According to DFT-r2SCAN, a neutral missing Zn atom (V_Zn) in Zn5Eu (space group P6/mmm, no. 191) (Zn-rich chemical potential, lattice site 2c, frac. coords. [1/3, 2/3, 0]) has a formation energy of 0.88 eV. At the DFT-r2SCAN level, a neutral missing Al atom (V_Al) in hexagonal AlPdY (in the aluminum-rich limit) shows a formation energy of 1.99 eV. At the DFT-r2SCAN level, a neutral missing B atom (V_B) in Rh5Ca2B4 (space group Fmmm, no. 69) (in the boron-rich limit) shows a formation energy of 1.63 eV. According to DFT-r2SCAN, a neutral missing As atom (V_As) in Ba5Si2As (space group I4/mcm, no. 140) (in the arsenic-rich limit) (remark: Another defect let the crystal relax to a form that is 6 meV per atom lower, so the crystal is unstable at 0 K) has a formation energy of 3.76 eV. According to DFT-r2SCAN, a neutral O vacancy in Ca2BiScO6 (space group P21/c) (site 4e at 0.36 0.2 0.06, O-rich) has a formation energy of 2.76 eV. At the DFT-r2SCAN level, a neutral missing N atom (V_N) in Ti3MgN4 (space group Cmmm, no. 65) (under N-rich conditions, 4i site with fractional coordinates 0, 0.25, 0) shows a formation energy of 3.32 eV. At the DFT-r2SCAN level, a neutral missing Al atom (V_Al) in TiAlN2 (space group P4/mmm, no. 123) (in the aluminum-rich limit) shows a formation energy of -0.83 eV. According to DFT-r2SCAN, a neutral missing N atom (V_N) in NiCa2N2 (space group I4/mmm, no. 139) (in the nitrogen-rich limit) has a formation energy of 2.73 eV. At the DFT-r2SCAN level, a neutral missing Cu atom (V_Cu) in In2HgCu2S5 (space group Cm, no. 8) (Wyckoff 2a, (x, y, z) = (0.19, 0, 0.19), Cu-rich chemical potentials) shows a formation energy of 0.67 eV. At the r²SCAN+U level, a neutral missing Cr atom (V_Cr) in CrBaF6 (space group C2/m, no. 12) (in the chromium-rich limit) shows a formation energy of 15.58 eV. According to DFT-r2SCAN, a neutral Fe vacancy in Fe8Al2Si (space group C2/m) (site 4i at 0.36 0 0.83, Fe-rich) has a formation energy of 1.03 eV. According to DFT-r2SCAN, a neutral missing Si atom (V_Si) in B27 TiSi (in the silicon-rich limit) has a formation energy of 2.83 eV. At the DFT-r2SCAN level, a neutral Ni vacancy in SrNi5As3 (space group Cmcm) (site 8f at 0 0.19 0.57, Ni-rich) shows a formation energy of 0.44 eV. At the DFT-r2SCAN level, a neutral missing Ca atom (V_Ca) in Ca2PO3N (space group Pnma, no. 62) (Ca-rich growth conditions, 4c site at fractional coordinates (0.16, 0.25, 0.58)) shows a formation energy of 7.44 eV. At the DFT-r2SCAN level, a neutral missing Se atom (V_Se) in La4Si2O7Se3 (space group I41/amd, no. 141) (Wyckoff 4a, (x, y, z) = (0, 0.75, 0.12), Se-rich chemical potentials) shows a formation energy of 4.40 eV. At the DFT-r2SCAN level, a neutral Co vacancy in NbCo2B (space group P21/c) (site 4e at 0.28 0.56 0.85, Co-rich) shows a formation energy of 2.01 eV. At the DFT-r2SCAN level, a neutral Cr vacancy in Zr2Cr4Si5 (space group Ibam) (site 8g at 0 0.31 0.25, Cr-rich) shows a formation energy of 1.66 eV. At the DFT-r2SCAN level, a neutral missing Ca atom (V_Ca) in Al9Ir3Ca2 (space group Cmcm, no. 63) (in the calcium-rich limit) shows a formation energy of 2.47 eV. According to r²SCAN+rVV10, a neutral missing La atom (V_La) in Bi2GaLa (space group P6/mmm, no. 191) (in the lanthanum-rich limit) has a formation energy of 4.95 eV. According to DFT-r2SCAN, a neutral missing Sn atom (V_Sn) in SnCa2O4 (space group Pbam, no. 55) (in the tin-rich limit) has a formation energy of 10.87 eV. At the DFT-r2SCAN level, a neutral Zn vacancy in ZnAl2O4 spinel (space group Fd-3m) (Zn-rich) shows a formation energy of 7.34 eV. At the DFT-r2SCAN level, a neutral missing Tb atom (V_Tb) in PbPd2Tb2 (space group P4/mbm, no. 127) (in the terbium-rich limit) shows a formation energy of 3.25 eV. According to DFT-r2SCAN, a neutral Cd vacancy in CdAl4As4S (space group R3m) (Cd-rich) has a formation energy of 2.88 eV. At the DFT-r2SCAN level, a neutral missing O atom (V_O) in γ-TaON (under O-rich conditions, 4i site with fractional coordinates 0.36, 0, 0.79) shows a formation energy of 6.08 eV.